Simulation summary

Compound  Space group  Functional  Remark  ΔH<sub>f</sub> [eV per atom]
VIn<sub>4</sub>  #229  BEEF-vdW  doubtful: it includes the strain energy of another functional's geometry  0.13
Mg<sub>8</sub>Ag<sub>6</sub>AlGa  #139  LDA  doubtful: it includes the strain energy of another functional's geometry  -0.20
CaTl<sub>2</sub>PbBr<sub>6</sub>  #146  SevenNet-0 (machine-learned potential)  -  -1.36
In<sub>3</sub>ScO<sub>6</sub>  #148  SevenNet-l3i5 (machine-learned potential)  -  -2.04
Mg<sub>4</sub>Pd<sub>6</sub>BiSb  #12  GAM  -  -0.56
Ca<sub>4</sub>Al<sub>3</sub>GaAs<sub>4</sub>O<sub>4</sub>  #8  r²SCAN  -  -2.01
TaNb2CrN2  P4/nmm  HSE  doubtful: it includes the strain energy of another functional's geometry  -0.65
Sc<sub>3</sub>Cu<sub>2</sub>Al  #123  GGA-PBEsol  -  -0.34